{"formula": "rhombohedral LaAlO3", "sg": "R-3c", "xc": "DFT-PBE", "mass density [g/cm³]": 6.349, "⟨dNN⟩ [Å]": 2.038, "a-axis length [Å]": 5.418, "lattice constant c [Å]": 13.20, "mean distance d_avg of the 3 nearest atoms from the La site [Å]": 2.496, "expt.": "density = 6.532 g/cm³ (perovskite, from unit-cell volume), a = 3.788 Å (pseudocubic, single crystal, pseudocubic cell)"}
{"formula": "NbZrTi2Si4", "sg": "Pm", "xc": "DFT-PBEsol", "ΔHf [eV atom⁻¹]": -0.8}
{"formula": "Al3PSb2", "sg": "P3m1, trigonal", "xc": "PET-OMat-S (machine-learned potential)", "atomic volume [A^3/atom]": 27}
{"formula": "silicon(IV) selenide", "sg": "P-3m1, trigonal", "xc": "GW (G0W0@PBE)", "computed direct band gap [eV]": 1.822}